DFT results

At the BLYP level, tetragonal intermetallic Ir5Pd (space group P4/mmm) (constrained to the Pt5Pd lattice) shows a calculated band gap of 0.00 eV. According to r²SCAN, CuCa2GaTe4 (space group I-42m) has a calculated band gap of 1.07 eV.